DFT results

When a Ga atom (bonded to 5 O at 1.83 to 2.03 Å) in amorphous InGaZnO4 (cooled at 270 K/ps) (defect-free, quenched sample 1) is calculated with DFT (r2SCAN) (remark: such values missed their lab check; a learned potential made the glass), the ⁷¹Ga C_Q is -9.6 MHz and the quadrupolar asymmetry parameter η$_{Q}$ is 0.16.